compound	symmetry	method	result
GaLiMg₃O₅	Cm, no. 8	the Bethe-Salpeter equation (on r²SCAN's bands)	lowest singlet exciton binding energy from the Bethe–Salpeter equation 0.497 eV; first bright exciton energy above S_1 0.000 meV
HORb	Cmc2₁, no. 36	GW (G0W0@r²SCAN)	calculated bandgap 6.8 eV
CsGaSe₂	C2/c, no. 15	r²SCAN	V/N 35 Å³ per atom
CaPdN	P4/nmm	r²SCAN+rVV10	crystal density 5.76 g/cm3; decomposition energy (negative if stable) 291 meV per atom; cohesion energy 4.24 eV atom⁻¹; total DOS at the Fermi energy 0.80 per eV per atom